Computed values

At the rVV10 level, ScTl5S4 (scandium thallium sulfide) (C2/m, #12) shows a Voigt–Reuss–Hill shear modulus of 13.98 GPa, a Young's modulus (Voigt–Reuss–Hill average) of 35.88 GPa and a Poisson's ratio (Voigt–Reuss–Hill average) of 0.283.

At the GFN1-xTB (tight binding) level, Al3Ga2NP4 (Imm2, #44) shows a Voigt–Reuss–Hill shear modulus of 38.62 GPa, a Young's modulus (Voigt–Reuss–Hill average) of 98.22 GPa, a highest Γ-point phonon frequency of the simulation cell of 422.5 cm-1, an enthalpy of mixing ΔH_mix from the Imm2 end members Ga5NP4 and Al5NP4 of -33.36 meV/atom, a Poisson's ratio (Voigt–Reuss–Hill average) of 0.272 and a Vickers hardness HV from an empirical formula of 5.832 GPa.

According to PET-OMat-S (machine-learned potential), TaCrAlC (tantalum chromium aluminum carbide) (P-6m2, #187) has a Voigt–Reuss–Hill shear modulus of 106.2 GPa, a Young's modulus (Voigt–Reuss–Hill average) of 260.4 GPa, a C11 of 292.9 GPa, a C12 of 89.08 GPa, a C13 of 98.75 GPa and a C33 of 267.0 GPa.

At the PET-OMAD-S (machine-learned potential) level, intermetallic ScZr2Bi (Cmcm, #63) shows a Voigt–Reuss–Hill shear modulus of 30.26 GPa, a Young's modulus (Voigt–Reuss–Hill average) of 80.22 GPa, a Poisson's ratio (Voigt–Reuss–Hill average) of 0.326, a speed of sound (longitudinal, polycrystalline) of 3.891 km s⁻¹, a shear sound speed (polycrystalline) of 1.979 km s⁻¹ and an elastic Debye temperature θD of 230.7 K.

At the MACE-MPA-0 (machine-learned potential) level, intermetallic Mn3Co5 (Pmm2, #25) shows a Voigt–Reuss–Hill shear modulus of 88.21 GPa, a Young's modulus (Voigt–Reuss–Hill average) of 226.9 GPa, a highest Γ-point phonon frequency of the simulation cell of 215.9 cm-1, a Poisson's ratio (Voigt–Reuss–Hill average) of 0.286, a speed of sound (longitudinal, polycrystalline) of 5.731 km s⁻¹ and a shear sound speed (polycrystalline) of 3.137 km s⁻¹.

According to PBEsol, intermetallic Sr4Ag3AuBi4 (P-43m, #215) has a Voigt–Reuss–Hill shear modulus of 20.98 GPa, a Young's modulus (Voigt–Reuss–Hill average) of 54.69 GPa, a highest Γ-point phonon frequency of the simulation cell of 138.0 cm-1, an enthalpy of mixing ΔH_mix from the F-43m end members SrAuBi and SrAgBi of 1.526 meV/atom, a Poisson's ratio (Voigt–Reuss–Hill average) of 0.303 and a speed of sound (longitudinal, polycrystalline) of 3.042 km s⁻¹.

At the SevenNet-l3i5 (machine-learned potential) level, intermetallic Fe3Co2Pt (P-3m1, #164) shows a Voigt–Reuss–Hill shear modulus of 41.27 GPa, a Young's modulus (Voigt–Reuss–Hill average) of 116.8 GPa, a C11 of 388.4 GPa, a C12 of 180.8 GPa, a C13 of 145.9 GPa and a C33 of 361.6 GPa.

According to PET-OMAD-S (machine-learned potential), Sc2CuSe (scandium copper selenide) (Cmcm, #63) has a Voigt–Reuss–Hill shear modulus of 39.49 GPa, a Young's modulus (Voigt–Reuss–Hill average) of 102.9 GPa, a Poisson's ratio (Voigt–Reuss–Hill average) of 0.303, a speed of sound (longitudinal, polycrystalline) of 5.178 km s⁻¹, a shear sound speed (polycrystalline) of 2.752 km s⁻¹ and an elastic Debye temperature θD of 346.1 K.